Calculated properties

compound & space group & theory & average electron effective mass [m₀] \\
\hline
orthorhombic thallium fluoride & Pbcm, no. 57 & r²SCAN+rVV10 & 0.37 \\